First-principles data

* gas-phase ion-pair formation e⁻ + Htfac → CH3C(O)CHC(CF2)OH⁺ + F⁻ + e⁻, parent molecule: trifluoroacetylacetone (enol): ωB97M-V//ωB97X-D3(BJ) (remark: not checked against measurements) thermodynamic threshold energy at 0 K 9.56 eV
* amorphous WO3 with 4.1 OH per nm² (a model of tungsten's native oxide), reaction O-H* + Ru(C6H6)(chd) → O-Ru(C6H6)(chd·H)* (Ru(C6H6)(chd) = (benzene)(1,3-cyclohexadiene)ruthenium), 1.46 nm² cell, gas at 10 Pa: transition-state theory on rev-vdW-DF2//r²SCAN+rVV10 (remark: this method missed its lab check on sticking probabilities; a lower path may exist; one patch of a glass that a learned potential made; the saddle may be that of another motion) Arrhenius activation energy of the reaction from the adsorbed state at 250 °C 0.22 eV, log10 k_fwd (k_fwd in s⁻¹, adsorbed reactant) at 250 °C 10.6, log10 of the reverse rate constant in s⁻¹ at 250 °C 11.2, log10 of the forward rate per site in s⁻¹ at 250 °C, ignoring the reverse reaction 3.5
* reaction Ru(C2H5)Cp(CO)* → Ru(C2H5)(CO)* + (Cp)* on Ru(10-11): harmonic transition-state theory on rev-vdW-DF2 (remark: this method missed its lab check on barriers; a bond is so stretched that an adsorbate may be little more than its pieces; the barrier may be far too high, as the path may not begin at the reactant's lowest pose; the path may not begin at the reactant's pose) log10(k_1/s⁻¹), forward step, T = 200 °C 2.9, log10(k_1/s⁻¹), forward step, T = 300 °C 4.5, log10(k_1/s⁻¹), forward step, T = 400 °C 5.7
* gas-phase reaction Ru(acnac)2 → Ru(acnac) + acnac, acnac: 4-methylamino-3-penten-2-onato: PBE0-D3(BJ) Ru-N bond distance to the departing ligand in the reactant complex 2.065 Å, Ru-O bond distance to the departing ligand in the reactant complex 2.003 Å, total Wiberg-Mayer bond order to the leaving ligand 0.95, atoms-in-molecules (AIM) charge on the leaving ligand in the reactant -0.59 e, ΔE_elec for dissociation into unrelaxed fragments 536 kJ mol⁻¹
* layered hexagonal (held flat) Al0.75Sc0.25N with Ga on 25% of the cation sites, stress-free, one quasi-random Al24Sc12Ga12N48 cell: HSE06 on r²SCAN+rVV10 geometries (remark: not checked against measurements) energy relative to the wurtzite phase 187.4 meV per formula unit
* α-cristobalite SiO2(101) slab terminated by 4.9 single Si–OH groups per nm² of surface, etch step (*O)3SiH + HF(g) → (*O)2SiHF + *OH (HF breaking the Si-O back bond), periodic slab with a lateral area of 1.63 nm²: r²SCAN+rVV10 dipole change Δμ per cell along the outward surface normal (adsorbed-product state minus starting surface) 0.04 e Å
* polar orthorhombic (Pca21) Hf0.5Zr0.5O2 with Al on 6.25% of the cation sites and compensating vacancies on 1.56% of the O sites, film orientation (001), biaxial strain -1%, one Hf15Zr15Al2O63 SQS, switching path: uniform, via Pbcm, oxygen through the cation planes: LDA (remark: the same calculation in r2SCAN+rVV10 missed its lab check; real films switch at far lower fields) intrinsic E_c from the steepest slope of the path (forward) 18.3 MV/cm, backward-switching intrinsic E_c, from the steepest gradient of the energy–polarization path 15.2 MV/cm
* reaction Zn(N(CH3)2)(C2H5)* → Zn(C2H5)* + N(CH3)2* on W(110): harmonic transition-state theory on optB88-vdW//rev-vdW-DF2 (remark: the same calculation in rev-vdW-DF2 missed its lab check on barriers; no saddle, as the path falls straight to the products) log10(k_1/s⁻¹), forward step, T = 200 °C 13.0, log10(k_1/s⁻¹), forward step, T = 300 °C 13.1, log10(k_1/s⁻¹), forward step, T = 400 °C 13.1, log₁₀(k_−1/s⁻¹), reverse step, per site with θ = 1 for each reacting adsorbate, T = 300 °C 8.4, log10 of the reactive sticking probability at 300 °C 0.0
* the reaction chain-C6* → 2 CCC* on Si-terminated C54-TiSi2(111), chain-C6: a chain of bare carbon atoms: optB88-vdW//rev-vdW-DF2 (remark: not checked against measurements; the surface itself rearranges) energy change of the surface reaction, each species adsorbed on its own 0.00 eV
* amorphous InGaZnO4 of low density (4.75 g/cm³), In atom (neighbours O at 2.09, 2.10, 2.15, 2.19 and 2.23 Å; nearest metal Ga at 2.99 Å; 4.68 Å from the defect) at an O vacancy holding one H (charge 0; as H on metal; the missing O was bonded to 1 In, 1 Ga and 1 Zn; nearest metals Zn at 1.7 Å, Ga at 1.9 Å, In at 2.8 Å, Ga at 3.2 Å and Zn at 3.7 Å): r2SCAN (remark: not checked against measurements; a learned potential made the glass; it may ionize in a larger cell; this method's Ga and In couplings were 30 to 70% too small in two measured radicals; the isotropic part lacks core polarization; this form is never the stable one in HSE06) A_iso(¹¹⁵In) 240 MHz, ¹¹⁵In hyperfine coupling tensor principal component (smallest in magnitude) 239 MHz, principal value of A(¹¹⁵In) with the second-largest magnitude 239 MHz, principal ¹¹⁵In hyperfine coupling constant of greatest magnitude 242 MHz
* hydrogenated amorphous SiCN with 39 atomic percent hydrogen (simulated as Si36N22C28H54), reaction Si-CH3 + HBr → Si-Br + CH4 of one molecule with one Si-CH3 bond, at a typical Si–C linkage of 1.86 Å, target Si bonded to 2 N and 2 C, leaving C to 3 H and 1 Si, with Si–C–X angles of 110°, 110° and 113°: rev-vdW-DF2 on r²SCAN+rVV10 geometries (remark: not checked against measurements; the glass is a bond-switching model) pre-reactive complex energy relative to the separated reactants (free molecule and empty glass) -0.09 eV
* gaseous ZnMe(iPr), name: isopropyl(methyl)zinc: binary-encounter-Bethe (BEB) theory on Hartree-Fock orbitals with an ωB97M-V threshold (remark: not checked against measurements) Maxwellian-averaged ionization rate coefficient at an electron temperature of 2 eV 4.1e-16 m³/s, Maxwellian-averaged ionization rate coefficient at an electron temperature of 3 eV 3e-15 m³/s, Maxwellian-averaged ionization rate coefficient at an electron temperature of 5 eV 1.9e-14 m³/s, Maxwellian-averaged ionization rate coefficient at an electron temperature of 10 eV 9.8e-14 m³/s
* gaseous TaCl2I⁻, quartet, anion of: dichloroiodotantalum: r²SCAN-D4//ωB97X-D3(BJ) electronic spin-state splitting E_doublet − E_quartet 0.29 eV
* hfac ligand loss on Cu(111) (Zn(C2H5)(hfac)* → Zn(C2H5)* + hfac*), hfac: hexafluoroacetylacetonate: RPBE//rev-vdW-DF2 transition-state energy referenced to the vapor-phase reactant 0.66 eV
* monoclinic HfO2 in P21/c, interstitial C, charge -1, spin 1/2, about C1 symmetry, nucleus: O with 3 Hf at 2.03 to 2.15 Å, 2.65 Å from the atom with the most spin: r²SCAN on HSE06 geometries (remark: this charge is never the stable one) electric quadrupole interaction constant eQV_zz/h of O-17 0.91 MHz, local spin population from Voronoi analysis 0.038 electrons
* a-InGaZnO (In:Ga:Zn = 3:1:2), In atom (bonded to 6 O; 3.46 Å from the defect) at interstitial H (charge -1; as H on metal; nearest metals Zn at 1.8 Å, In at 1.9 Å, Zn at 2.5 Å, In at 2.7 Å and Ga at 3.3 Å): HSE06 on r²SCAN geometries (remark: such values missed their lab check, which had only other elements; a learned potential made the glass; usually not the lowest form at this charge; includes a lasting rearrangement of the glass; the sign means little, as η is near 1) indium-115 quadrupolar coupling C_Q -198 MHz
* reaction Co(tmeda)* → Co* + tmeda* on Si-terminated CoSi2(111) precovered with 16.1 Si per nm², 1.12 nm² cell, tmeda: tetramethylethylenediamine: r²SCAN+rVV10//rev-vdW-DF2 (remark: the same calculation in rev-vdW-DF2 missed its lab check on clean surfaces' barriers) activation energy from the adsorbed reactant 1.40 eV, E_a of the reverse step, with the products adsorbed apart as the reference 0.76 eV, difference in gas-referenced transition-state energy between the covered and clean surfaces (covered − clean) 1.59 eV
* Al3Sc in Pm-3m, Mg diffusing by the vacancy mechanism, Al sublattice, paired with V_Al, rich limits at the elemental references or the onset of spontaneous vacancy formation, other compounds not considered: r2SCAN (remark: this method missed its lab check; diffusion in real samples may be far faster) diffusion activation energy at the equilibrium vacancy concentration under Al-rich conditions 2.62 eV, diffusion activation energy at the equilibrium vacancy concentration under Sc-rich conditions 1.97 eV
* dissociative attachment process e + ZrF3Cl → Cl⁻ + ZrF3 in the gas phase: ωB97M-V//ωB97X-D3(BJ) (remark: not checked against measurements) thermodynamic threshold energy at 0 K 1.50 eV
* α-Al2O3, C on the Al site adjacent to C on the Al site, charge -2, atom: C with 1 C at 1.31 Å and 2 O at 1.32 to 1.42 Å, part of the defect: HSE06 ΔSCF on r²SCAN geometries (remark: such values missed their lab check) C 1s core-level shift with respect to C_Al in the +1 charge state -6.01 eV
* TaN(10-11) surface reaction CH3CH2CH3* → CH3CH2CH2* + H* (ε phase, N-terminated slab): rev-vdW-DF2 (remark: this method missed its lab check) activation energy from the adsorbed reactant 0.42 eV, transition-state energy referenced to the vapor-phase reactant -0.27 eV
* HfN in Fm-3m, aluminum atoms randomly occupying hafnium lattice sites, 2.9 defects per 100 lattice sites, i.e. 6% of the Hf sublattice: LDA on PBEsol geometries g(E_F), electronic density of states per atom at the Fermi level 0.30 states/(eV atom)
* WAl5(10-12) in P6_322, outer planes as cut: Al2/AlW/Al2/AlW at depths of 0.0/0.5/1.0/1.5 Å: rev-vdW-DF2 (remark: not checked against measurements) surface energy γ (at mid-range chemical potentials) 2.1 J/m², surface energy γ (Al-poor limit) 2.1 J/m², surface energy γ (Al-rich limit) 2.1 J/m²
* a-SiO2 with OH:Si = 1:6 (Si36O75H6 cell), reaction Si-O + H2O → Si-OH + H-O of one molecule with one Si-O bond, scission of one 1.62 Å bond chosen for its low-energy product, with 4 O around the attacked silicon and 2 Si subtending 152° at the leaving oxygen: PBE0-D3(BJ) on r²SCAN+rVV10 geometries (remark: not checked against measurements; the glass is a bond-switching model) pre-reactive complex energy relative to the separated reactants (free molecule and empty glass) -0.72 eV
* a-InGaZnO (In:Ga:Zn = 2:1:2), Zn atom (bonded to 4 O; 3.57 Å from the defect) at interstitial H (charge -1; as H on metal; nearest metals Zn at 1.6 Å, In at 2.0 Å, Zn at 2.8 Å, Zn at 3.5 Å and Zn at 3.6 Å): r2SCAN (remark: such values missed their lab check; a learned potential made the glass; usually not the lowest form at this charge) ⁶⁷Zn quadrupolar coupling constant C_Q -18.7 MHz, EFG tensor asymmetry 0.83
* Cl substituting for Sc at the coincidence interface of Al3Sc(111) with N-terminated WC-type TaN(0001), one solute atom per 0.87 nm², matched at 1:4 surface cells, rotated by 0°, TaN strained by -1.6% and -1.6%: r2SCAN (remark: this method missed its lab check; an idealized interface, with no sites tried inside the TaN; the conductor would break within itself first; the fracture surfaces are metastable) free-surface minus interface segregation energy per solute atom (Rice-Wang, negative = embrittling), with the solute on the Al3Sc fracture surface -2.06 eV, change in work of separation per unit area, solute on the Al3Sc fracture surface -0.38 J/m²
* zircon-type HfSiO4, O vacancy, charge -3, spin 1/2, about Cs symmetry, nucleus: Si with 3 O at 1.77 to 1.78 Å and 1 Hf at 2.53 Å, 2.53 Å from the atom with the most spin: DD-PBE0 on HSE06 geometries (remark: the state is in doubt) local spin population from Voronoi analysis 0.227 electrons
* VSi2 in P6222, (11-22) surface, outer planes as cut: VSi2/VSi2/VSi/Si at depths of 0.0/0.3/1.5/1.6 Å: RPBE//rev-vdW-DF2 (remark: not checked against measurements) E_vac − E_F 4.2 eV [experimental value: VSi2 (P6222): work function 3.2 eV (298 K)]
* ferroelectric orthorhombic ZrO2, Au on the Zr site: r²SCAN with HSE06 band edges ZPL for capture of a valence-band hole (initial charge state -2) 2.99 eV, structural relaxation energy after a defect of charge -2 captures a hole 1.00 eV, avg. phonon energy (h⁺ capture at q = -2) 60 meV, lower limit on the Huang–Rhys factor for hole capture by a center of charge -2 16.6, classical barrier for nonradiative hole capture in charge state -2 0.99 eV, luminescence band width at 300 K for capture of a hole by the defect with charge -2 0.64 eV
* gas-phase dissociative electron attachment e⁻ + HfCp2Cl → HfCp2⁻ + Cl: ωB97M-V//ωB97X-D3(BJ) (remark: not checked against measurements) thermodynamic threshold energy at 0 K 5.42 eV
* aqueous [Ru(C4H5O6)(H2O)4]²⁺, octahedral, doublet, ligand bound by 1 alcohol O and 1 carboxyl O, protonated at alcohol O and carboxyl O ×2; ligand, in any protonation state: L-tartrate: B3LYP-D4/C-PCM with 12 explicit outer waters mean bond length from Ru to the ligand's alcohol O 1.940 Å, average bond distance between Ru and the carboxyl O of the ligand 2.080 Å, d_avg(Ru–OH₂) 2.078 Å, number of hydrogen bonds donated to outer-sphere water molecules 10, number of hydrogen bonds donated to the solute by outer-shell water molecules 2
* bixbyite In2O3 in Ia-3, Zn on the In site, charge +1, spin 1, on the In site with 6 O at a mean 2.19 Å, about C2 symmetry, nucleus: In with 6 O at 2.11 to 2.25 Å, 4.36 Å from the atom with the most spin, mean of 2 alike: HSE06 (remark: a lower, rearranged state exists) C_Q(¹¹⁵In) -142 MHz, asymmetry parameter of the electric-field-gradient (EFG) tensor 0.16, local spin population from Voronoi analysis 0.000 electrons, site-projected net spin of s character (PAW sphere) -0.001 electrons, integrated d spin density inside the atomic PAW sphere 0.001 electrons